When cleavage through a sheet of Si on Ir sites in the (111) plane of Ir [Fm-3m] (3.91 Si per nm² or 1 per 4 primitive cells of the plane, neutral cell, cut between atomic planes 2.22 Å apart) is calculated with PBEsol on rescaled r2SCAN geometries (remark: the same calculation in r2SCAN missed its lab check), the change in relaxed ideal work of fracture per Si atom (energy at the new surface minus that in the bulk, negative if embrittling) is -0.63 eV and the change in relaxed work of separation ΔW_sep/W_sep,0 relative to the pure crystal is -7.5 %.

When (100) cleavage through a layer of substitutional Si on Ti sites in TiN (titanium(III) nitride) [Fm-3m, no. 225] (Si at 2.79 atoms per nm² = 1 per 4 primitive cells of the plane, no net charge, fracture between atomic planes spaced 2.12 Å, Ti+N-terminated on both sides) is calculated with r2SCAN+rVV10 on r2SCAN geometries (remark: not checked against measurements), the change in relaxed ideal work of fracture per Si atom (energy at the new surface minus that in the bulk, negative if embrittling) is 0.06 eV, the change in relaxed work of separation ΔW_sep/W_sep,0 relative to the pure crystal is 0.8 % and the Griffith work of fracture after relaxation (both fracture surfaces together) is 3.61 J/m2.